Simulation summary

gallium mononitride (GaN), V(Ga)–F(N), charge +2, spin 3/2, about Cs symmetry, nucleus: Ga with 4 N at 1.93 to 1.94 Å, 1.93 Å from the atom with the most spin; DD-PBE0 on HSE06 geometries (remark: a state with opposed spins is lower; the ground state is unsure); CQ(⁶⁹Ga) 7.56 MHz; atomic spin population (Voronoi partitioning) -0.004 electrons